HSE06 ΔSCF on r2SCAN geometries run on In-Ga-Zn oxide (amorphous, 10:1:1 metal atomic ratio), In atom (neighbours O at 2.03, 2.07, 2.14, 2.21 and 2.28 Å; nearest metal In at 3.08 Å; 2.16 Å from the defect) at an O vacancy (charge +2; the missing O was bonded to 4 In; nearest metals In at 2.1 Å, In at 2.2 Å, In at 2.5 Å, In at 2.6 Å and Zn at 3.4 Å) (remark: not checked against measurements; a learned potential made the glass; without the cell's charged background, about 0.2 eV higher per unit of positive charge) finished: core-level In 3d binding-energy shift (relative to its element's mean in the defect-free film) = 0.39 eV
RPBE on r2SCAN geometries run on tantalum nitride Ta4N3 (I4/mmm, tetragonal), molybdenum at an interstitial site, vacancy-ordered B1 superstructure (remark: not checked against measurements) finished: solution energy (against bulk Mo) = 7.89 eV
RPBE//rev-vdW-DF2 run on reaction AlH2(dmap)* → AlH2* + dmap* on Al/Cu-terminated η2-CuAl(001) (axes b < c < a), dmap: 1-dimethylamino-2-propoxide (remark: this method puts whole depositions too far uphill) finished: reaction energy (each species adsorbed separately) = 0.72 eV
LDA on r2SCAN+rVV10 geometries run on substrate-free Hf0.5Zr0.5O2 film with a thickness of 5 cation layers, cut parallel to the (111) plane of the polar Pca21 crystal, polar axis [001], Hf planes alternating with Zr planes, O → 2 F substitution at a coverage of 4 per 45 Å² on each surface (remark: not checked against measurements) finished: vacuum level at the polarization's positive face minus that at its negative face = -0.45 eV
RPBE run on diffusion of the pair of substitutional S and a vacancy on Si sites along the (114)[1-10] symmetric tilt grain boundary in C11b WSi2 (remark: not checked against measurements) finished: migration barrier in the easiest direction minus the bulk's, plus the segregation energy = -1.73 eV
harmonic transition-state theory on rev-vdW-DF2 run on reaction of adsorbed CH3CH2OH with adsorbed Cl to give adsorbed CH3CH2O and adsorbed HCl on Mo(110) pre-covered with 8.0 Cl atoms per nm², lateral cell area: 1.12 nm² (remark: this method missed its lab check on clean surfaces' barriers; the layer rearranges into a higher form than its reference, and a lower one may exist; the barrier may be too high, as the path starts above the reactants' lowest state; may be too fast, as any rise to the separated fragments isn't counted) finished: log10 of the forward rate constant in s⁻¹ (200 °C, per site at unit coverages) = -0.5, log10 of the forward rate constant in s⁻¹ (300 °C, per site at unit coverages) = 1.9, log10 of the forward rate constant in s⁻¹ (400 °C, per site at unit coverages) = 3.6
ωB97X-D3(BJ) run on the gas-phase oxidative addition W(CO)5 + PH3 → WH(PH2)(CO)5 (remark: a species has a lower, rearranged form) finished: reaction entropy at 298 K and 1 bar = -134.3 J/(mol K), zero-point contribution to the reaction enthalpy = 3.0 kJ/mol
r2SCAN+rVV10 run on hydroxyl-terminated α-Al2O3(0001) at a bridging OH coverage of 15.3 nm⁻², surface O atom (bonded to H and 2 Al, and to Al of the adsorbate; 0.1 Å above the adsorbate-free surface's top heavy atom) beside the adsorbed product of the step O-H* + O-AlMe2* → (O)2AlMe* + CH4 (earlier: AlMe3 monomer binds at O-H and loses Me as CH4), areal coverage of 0.73 per square nanometer (remark: the product may have lower forms) finished: bond length O-H = 0.97 Å, shortest bond length O-Al = 1.90 Å, longest bond length O-Al = 2.13 Å, bond length O-Al (to the adsorbate) = 1.88 Å
r2SCAN meta-GGA run on copper iodide CuI (F-43m, cubic), stretched along [100], otherwise unconstrained (remark: past the first instability in r2SCAN) finished: true tensile stress (at 45% tensile strain) = 13.4 GPa, true tensile stress (at 47.5% tensile strain) = 13.8 GPa, true tensile stress (at 50% tensile strain) = 14.1 GPa, true tensile stress (at 52.5% tensile strain) = 14.4 GPa, true tensile stress (at 55% tensile strain) = 14.6 GPa, true tensile stress (at 57.5% tensile strain) = 14.7 GPa
DD-RSH-CAM run on indium aluminum phosphide InAlP2 (P-4m2, tetragonal), sodium substituting for indium finished: emission width at 300 K (electron capture at charge -1) = 0.26 eV
DD-PBE0 on HSE06 geometries run on wurtzite AlN (P63mc), K on Al's site, charge -1, spin 1/2, about Cs symmetry, nucleus: Al with 4 N at 1.87 to 1.91 Å, 1.91 Å from the atom with the most spin finished: quadrupole coupling eQVzz/h of ²⁷Al = 7.27 MHz, net spin on the atom (in its Voronoi cell) = 0.002 electrons
r2SCAN+rVV10 run on low-cristobalite SiO2(101) (single-silanol coverage: 4.9 nm⁻²), gain peak (mostly the Si-O stretch of O bonded to Mo and Si) in the infrared difference spectrum (after less before, reacting groups only, field normal to the surface, 20 cm-1 line width) of the step O-H* + Mo(NMe2)4 → O-Mo(NMe2)3* + HNMe2, A_cell = 1.6 nm² (remark: such values missed their lab check in r2SCAN+rVV10; the product may have lower forms) finished: harmonic wavenumber = 1059 cm-1
DD-RSH-CAM run on hafnon (HfSiO4), rhodium substituting for silicon (remark: less sure for a partly filled d or f shell; an unsure finite-size correction) finished: transition level above valence band (-4/-5) = 7.78 eV, transition level below conduction band (-4/-5) = 1.11 eV
r2SCAN meta-GGA run on titanium aluminum nitride TiAlN2 (I41/amd, tetragonal), one P atom captured by the Al monovacancy, P with 3 NN N, one host atom moved: Ti_Ti → Ti_Al, incl. E_f of the vacancy, P relative to P2(g), removed Al relative to pure Al (remark: not checked against measurements) finished: solution energy (without zero-point energy) = 4.03 eV, solution energy (with zero-point energy) = 4.08 eV
HSE06 hybrid DFT run on cubic Y2O3 (Ia-3), Si on Y's site next to a vacancy of O, charge +2, spin 1/2, on the Y site with 6 O at a mean 2.28 Å, about C1 symmetry finished: net spin on all the O atoms = 0.31 electrons, net spin on all the Si atoms = 0.01 electrons, net spin on all the Y atoms = 0.68 electrons
LAK on r2SCAN geometries run on amorphous Ga-Zn-O with Ga:Zn = 1:1, O atom (bonded to 1 Ga and 3 Zn; 3.06 Å from the defect) at an O vacancy (charge +2; the missing O was bonded to 4 Zn; nearest metals Zn at 1.8 Å, Zn at 2.1 Å, Zn at 2.4 Å, Zn at 2.5 Å and Ga at 3.0 Å) (remark: such values missed their lab check; a learned potential made the glass) finished: quadrupole coupling C_Q of ¹⁷O = -3.66 MHz